Calculated properties

When interstitial C at the 30° Shockley partial in Ge (Fd-3m) (Burgers vector 1/6⟨112⟩, line along ⟨110⟩, glide plane (111), core structure: glide set, with its core atoms paired along the line, one defect per 16.1 Å of line) is calculated with r2SCAN, the shortest interatomic distance from C in the bulk crystal (charge state 0) is 1.83 Å, the Löwdin atomic charge on C in the bulk (q = 0) is -0.85 e and the relaxation volume Ω_rel in the bulk for charge state 0 is 12.7 Å3.

We ran r2SCAN on C on As's site at the Al core of the 30° Shockley partial in AlAs (F-43m) (Burgers vector 1/6⟨112⟩, line along ⟨110⟩, glide plane (111), core structure: glide set, with its core atoms paired along the line, one defect per 16.1 Å of line) and found that its shortest interatomic distance from C in the bulk crystal (charge state -1) is 2.02 Å and its Löwdin atomic charge on C in the bulk (q = -1) is -1.05 e.